| Compound | System | Method | Remark | Initial-state O 1s binding-energy shift (relative to its element's mean in the defect-free film) [eV] | Initial-state O 1s binding-energy shift (relative to the same atom without the defect) [eV] |
|---|---|---|---|---|---|
| amorphous-phase InGaZnO<sub>4</sub> | O atom (neighbours Zn at 2.02 Å (which has 3 O), Zn at 2.03 Å (4 O), In at 2.16 Å (6 O), In at 2.17 Å (6 O); 2.52 Å from the defect) at an O vacancy (charge 0; the missing O was bonded to 1 Ga and 2 Zn; nearest metals Ga at 1.5 Å, Zn at 1.5 Å, Zn at 2.2 Å, Ga at 3.2 Å and Ga at 3.6 Å) | r2SCAN | not checked against measurements; a learned potential made the glass; with the core hole its sign may differ | -0.11 | 0.41 |